Computed values

At the ωB97M-V//r2SCAN+rVV10 level, C2H4 adsorbed on Si(100)-(2×1), with one Cl on each dimer atom (coverage 0.85 per nm², intact) (remark: not checked against measurements; at best metastable, as a reacted form is lower in r2SCAN+rVV10) shows an adsorption energy (negative if bound) of -0.18 eV.
According to RPBE-D3//r2SCAN+rVV10, adsorbed SiCl4 on hydroxylated bixbyite-type Y2O3(111), 3.1 bridging OH/nm² (0.52 intact molecules per nm²) (remark: not checked against measurements; at best metastable, as a reacted form is lower in r2SCAN+rVV10) has an adsorption energy (negative if bound) of -1.63 eV.
At the rev-vdW-DF2//r2SCAN+rVV10 level, C2H6 adsorbed on α-cristobalite SiO2(101) with 4.9 single silanols per nm² (coverage 0.61 per nm², intact) (remark: the same calculation in r2SCAN+rVV10 missed its lab check) shows an adsorption energy (negative if bound) of -0.21 eV.
According to rev-vdW-DF2//r2SCAN+rVV10, SiH4 adsorbed on Ge(100)-(2×1), with one H on each dimer atom (coverage 0.78 per nm², intact) (remark: not checked against measurements) has an adsorption energy (negative if bound) of -0.20 eV.
At the HSE06-D3//r2SCAN+rVV10 level, EtCOOH adsorbed on hydroxylated α-Al2O3(0001), with 15.3 bridging OH per nm² (0.73 intact molecules per nm²) (remark: not checked against measurements) shows an adsorption energy (negative if bound) of -1.03 eV.
At the r2SCAN+rVV10 level, SiMe3(OH) adsorbed on fluorinated monoclinic HfO2(-111), with 18.3 F per nm² (0.76 intact molecules per nm²) (remark: not checked against measurements; the surface is metastable, as it has a lower form; a bond of the surface opens) shows an adsorption energy (negative if bound) of -1.52 eV.
According to optB88-vdW//rev-vdW-DF2, atomic bromine adsorbed on molybdenum (110) with oxygen preadsorbed at 10.7 atoms/nm² (lateral cell area: 1.12 nm²) (remark: the same calculation in rev-vdW-DF2 missed its lab check on clean surfaces; the layer has a lower arrangement that the search missed) has an adsorption energy E_ads (negative = bound) of -3.57 eV and a ΔΔE_ads vs. clean surface (positive = weaker binding) of 0.45 eV.
According to optB88-vdW//rev-vdW-DF2, adsorbed cyclo-CH2CH2CH2CH2CH2 on the (10-11) surface of ruthenium (remark: the same calculation in rev-vdW-DF2 missed its lab check) has an adsorption energy E_ads (negative = bound) of -0.75 eV and an E_f (vs. CH4(g), H2(g)) of 2.73 eV.